Computed values

[DFT (LDA)] Zn3CdTe2Se2 [Cmm2] (remark: doubtful: it includes the strain energy of another functional's geometry): E_mix (ref. Zn₃CdTe₄ and Zn₃CdSe₄, both P4̄3m) = 21.51 meV/atom